Formula & System & Theory & Smallest eigenvalue of the on-site force-constant matrix of Hf [eV/Å²] & Hf self-force constant in the principal direction of intermediate stiffness [eV/Å²] & Maximum principal value of the onsite force-constant tensor Φ_ii of the hafnium atom [eV/Å²] \\
\hline
corundum (aluminum oxide) & Al-site Hf, net charge -1 e & hybrid DFT (HSE06) & 30.4 & 35.5 & 35.5 \\